Computed values

ScCuTe2 [P3m1] (temperature: 600, bands: hse06, doping: 20) was studied in Boltzmann transport in two models of scattering (r²SCAN's bands fitted to HSE06's, with spin-orbit coupling), where its two-signed S(600 K) equals 0 μV K⁻¹.